First-principles data

- Ti6Cu4In3Pb3 [Amm2]: r²SCAN average nearest-neighbor distance around Pb (CN = 12) 3.016 Å
- Ti4PbSiN2 [P2/m]: r²SCAN (remark: doubtful: the cells may differ in a second way, such as a distortion that only some of them made, so their differences needn't come from the stated change) average nearest-neighbor distance around Pb (CN = 12) 3.008 Å, average nearest-neighbor distance around Si (CN = 12) 2.980 Å